Calculated properties

* BaCuZn3 (Cmcm): DFT-r2SCAN number of 5p electrons per barium atom in filled states 6.0, centre of gravity of the occupied Ba 5p states with respect to the Fermi energy -13.88 eV, number of 3d electrons per copper atom in filled states 9.8, centre of gravity of the occupied Cu 3d states with respect to the Fermi energy -3.15 eV, number of 3d electrons per zinc atom in filled states 10, centre of gravity of the occupied Zn 3d states with respect to the Fermi energy -7.47 eV
* In3Ga3Sn (R-3): DFT-r2SCAN modulus of the gallium nuclear quadrupole coupling e²Qq/h 14.9 MHz, highest nuclear quadrupole resonance frequency of gallium 7.65 MHz
* V3LiO8 (P21/m): DFT-r2SCAN electron effective mass for density of states calculations 5.2 m₀, NC (300 K) 3e+20 per cm³, energy offset of the second conduction band from the first 0.02 eV, hole effective mass mh* 4.7 m₀, density-of-states mass md* for holes 7.7 m₀, valence band effective density of states Nv at room temperature 5.4e+20 per cm³
* CuZr2 (I4/mcm): DFT-r2SCAN energy width ΔE of the hyperbolic window 0.00 eV, average interband contribution to Im(ε) in the 800–2500 nm range 56
* ZnEuPH (P63mc): DFT-r2SCAN μ0M 1.17 T, spin polarization at EF 85 %
* AgLa3SiS7 (P63): DFT-r2SCAN average Ag Bader charge 0.25 e, average La Bader charge 1.96 e, average Si Bader charge 2.71 e, average S Bader charge -1.26 e
* MoNbCsO6 (P3): DFT-HSE06 calculated minimum vertical gap between the valence and conduction bands 4.65 eV, calculated SOC-corrected band gap 4.46 eV
* C14H18O12S2Zn (P-1): r2SCAN+rVV10 elastic stiffness constant C24 -3.1 GPa, elastic stiffness constant C25 -3.4 GPa, elastic stiffness constant C26 -2.1 GPa, elastic stiffness constant C34 -14.8 GPa, elastic stiffness constant C35 7.4 GPa, elastic stiffness constant C36 -0.5 GPa
* InNa3K2O4 (Pnnm): r2SCAN + spin-orbit coupling valence-band spin splitting 0.00 meV, k-linear spin-splitting coefficient of the valence band 0.00 eV Å, conduction band spin-splitting energy 0.00 meV, spin-splitting strength α in the conduction band 0.00 eV Å
* HgRbClF2 (P4/mmm): DFT-HSE06 calculated minimum vertical gap between the valence and conduction bands 3.71 eV, calculated SOC-corrected band gap 1.60 eV, calculated lowest direct bandgap including spin-orbit interaction 3.67 eV
* SnPd2Y2 (P4/mbm): DFT-r2SCAN 450 nm reflectance 48 %, 550 nm reflectance 47 %, 633 nm reflectance 49 %, 650 nm reflectance 50 %
* EuSnP2O8 (C2/m): DFT-r2SCAN volume 13.3 A^3/atom
* AuScGe (P-6m2): DFT-r2SCAN number of 3d electrons per scandium atom in filled states 1.9, centre of gravity of the occupied Sc 3d states with respect to the Fermi energy -3.00 eV, number of 5d electrons per gold atom in filled states 9.5, centre of gravity of the occupied Au 5d states with respect to the Fermi energy -6.17 eV, number of 4s electrons per germanium atom in filled states 1.5, centre of gravity of the occupied Ge 4s states with respect to the Fermi energy -9.83 eV
* ZrMgSb (P4/nmm): DFT-r2SCAN calculated SOC-corrected band gap 0.00 eV
* MnCeCsSe3 (Cmcm): DFT-HSE06 calculated band gap Eg 2.96 eV
* Cs2NaInH6 (Fm-3m): DFT-r2SCAN energy above the convex hull 3 meV atom⁻¹, cohesive energy Ec 2.10 eV per atom, ρ 3.92 g/cm³